Simulation summary

compound, space group, system, method, result
BaVZnF6, "P312, no. 149", -, r2SCAN+D3(BJ), average electron effective mass 0.56 m_0
CsRbLa2O4, P-6m2, -, TM, average electron effective mass 0.63 m_0
CsRb2GaF6, "P-1, no. 2", -, DFT (r2SCAN), static εr 6.3
Cs2KCuF6, Fm-3m, -0.8% biaxial strain in the (111) plane, PBEsol+DMFT, maximum dynamically screened moment of a d shell in the paramagnetic state 1.794 μ_B; max. instantaneous d moment 1.842 μ_B
Al6P5As, P3m1, at 1 GPa, BEEF-vdW, V/N 21.0 Å^3/atom
Sr2Au2SSeF2, "P4mm, no. 99", -, DFT (PBEsol), formation energy from the elements -1.92 eV atom⁻¹
AlB2, "P6/mmm, no. 191", "ε_[0001] = +0.5%, uniaxial", HISS, V/N 8.4 Å^3/atom
GeB2ZrS3O3, "P1, no. 1", -, DFT (PBEsol), formation energy from the elements -1.56 eV atom⁻¹
ZrTi3Se8, R-3m, -, r2SCAN+D3(BJ), V/N 23.4 Å^3/atom
TaAlPt3, Cmcm, -, DFT (LDA), formation energy from the elements -0.79 eV atom⁻¹
LuGaB2O6, "R-3, no. 148", -, DFT (PBEsol), B0 177 GPa
BaAlCu2, R3m, -, SevenNet-l3i5 (machine-learned potential), V/N 23.7 Å^3/atom